Calculated properties

We ran r2SCAN-D4//ωB97X-D3(BJ) on the gas-phase dissociative ionization e⁻ + Cu(OH)(Me-amd) → Cu(Me-amd) + OH⁺ + 2 e⁻ (Me-amd: N,N'-dimethylacetamidinato) (remark: not checked against measurements; the double hybrid and the other functionals disagree) and found that its thermochemical threshold Eth(0 K) is 16.58 eV.

We ran PBEsol ΔSCF on r2SCAN+rVV10 geometries on an F atom (bonded to Mo, and to Al of the surface) of intact adsorbed MoF6 on amorphous Al2O3 with 7.2 F per nm² (coverage 0.90 per nm²) (remark: not checked against measurements; one small patch, and a learned potential made the glass; the surface is metastable, as it has a lower form; at best metastable, as a reacted form is lower; less sure, as electrons probably drifted into a level that the hole pulls down) and found that its EB(F 1s) − EB(F 1s, F bonded to Mo in MoF6 gas) is 0.56 eV.

We ran r2SCAN+rVV10 on single Hf atom on freestanding pristine monolayer PtSe2 in the 1T phase (adsorption geometry, 48-atom sheet under periodic boundary conditions) and found that its ε_HOMO relative to E_vac on the atom's side is -5.49 eV and its lowest unoccupied eigenvalue aligned to the electrostatic vacuum potential on the atom's side is -4.54 eV.

We ran rev-vdW-DF2 on Mo_2 on ML 1T-PtSe2 (lowest-lying isomer found, unreacted with the support) (remark: the same calculation in r2SCAN+rVV10 missed its lab check; rests on an intact structure that is metastable against reacting with the surface) and found that its energy gain per atom on clustering of isolated adatoms (positive if clustering is favourable) is 0.93 eV, its dissociation energy for loss of one atom as an isolated adatom is 1.86 eV, its energy per atom relative to the bulk metal is 3.51 eV and its per-atom atomization energy of the supported cluster, to free atoms and the bare surface is 3.25 eV.

We ran HSE06 ΔSCF on an As atom (bonded to 4 In at 2.61 to 2.89 Å; 1.9 Å into the InAs from the interface) in a stack of HfO2 on In-terminated InAs(001) (remark: atoms' shifts narrowly missed their lab check; one small model of the interface) and found that its As 3d BE shift (reference: mean peak position inside the InAs) is -0.14 eV.

We ran RPBE on rescaled r2SCAN geometries on a free-standing 1.14 nm thick (100) film of Rh in Fm-3m (6 atomic layers, 300 K, current along [011]) (remark: not checked against measurements) and found that its ballistic conductance per unit width G/W is 26.9 G₀/nm, its Sharvin conductance per unit cross section GSh/A is 1.80 ×10¹⁵ S/m², its specific ballistic conductance (G/A) divided by its bulk value is 0.797 and its ratio of electrical conductivity to that of the bulk for a common constant relaxation time is 0.618.

We ran r2SCAN on a Ga atom (bonded to 5 O at 1.84 to 2.11 Å) in InGaZnO4 (amorphous, quench rate = 270 K/ps) (pristine structure from quench run 6) (remark: such values missed their lab check; a learned potential made the glass; the sign means little, as η is near 1) and found that its nuclear quadrupole coupling constant C_Q of ⁷¹Ga is 15.2 MHz and its EFG asymmetry parameter η is 0.91.

We ran ωB97M-V/SMD//B3LYP-D4 with 12 explicit outer waters plus a DLPNO-CCSD(T) correction found without them on [Hf(OH)6]²⁻ + HF ⇌ [HfF(OH)5]²⁻ + H2O in water (remark: not checked against measurements, and ωB97M-V/SMD's mean absolute error on binding constants is 1.8 log units; a structure keeps a stray imaginary mode) and found that its log K value for the reaction at 25 °C is 9.9.

We ran r2SCAN+rVV10 on a fully strained (unrelaxed in-plane) epitaxial V layer on Pd(100) and found that its lattice mismatch strain with respect to the film's own bcc (100) (positive for a film in tension) is -7.5 % and its coherency strain relative to fcc (100) with the same volume per atom (tensile positive) is 3.8 %.

We ran rev-vdW-DF2 on the reaction Ti(N(CH3)2)2(NH)Cl* → Ti(N(CH3)2)2Cl* + NH* on N/Ti-terminated TiN(100) and found that its Ti–N distance in the transition state, breaking bond is 3.49 angstrom, its rigid-slab imaginary frequency at the first-order saddle point, given as a positive number is 178 1/cm, its net charge on the adsorbate at the saddle point (Bader partitioning) is -1.06 e and its ZPE difference between transition state and initial state is -0.06 eV.

When one HF molecule in hydrogenated amorphous silicon carbonitride (a-SiCN:H, 39 at.% H, Si36N22C28H54 cell) (at the limiting aperture of a single model cell, centered 1.91 Å from the closest atom of the undeformed glass, with a nearest contact of 1.88 Å from diffusant H to network H) is calculated with r2SCAN on r2SCAN+rVV10 geometries (remark: not checked against measurements; the glass is a bond-switching model; for the intact gas, which may also react with the glass), the permeation barrier (highest point on the lowest-barrier path through the glass, relative to the free gas) is -0.04 eV and the Ea for diffusion (highest transition state on the easiest route through the glass vs. the most stable site) is 0.62 eV.

We ran harmonic transition-state theory on r2SCAN+rVV10//rev-vdW-DF2 on Ta(NH)Br2* + H* → Ta(NH)Br* + HBr* on the N-terminated ε-TaN(10-11) surface (remark: the same calculation in rev-vdW-DF2 missed its lab check on barriers; a much lower path may exist; only an estimate, as no saddle converged) and found that its log10 of the forward rate coefficient in s⁻¹ per surface site at 200 °C, for unit coverages of the reactants is -28.4, its log10 of the forward rate coefficient in s⁻¹ per surface site at 300 °C, for unit coverages of the reactants is -20.8, its log10 of the forward rate coefficient in s⁻¹ per surface site at 400 °C, for unit coverages of the reactants is -15.5 and its log10(k_rev/s⁻¹) at 300 °C, per site at unit coverages is 2.6.